Compound & Symmetry & System & Theory & HSE06 adsorption energy of C [eV] \\
\hline
ZrNbGe & #129 & (001) surface & the study of adsorption in HSE06 (starting from r²SCAN's structures) & 2.19 \\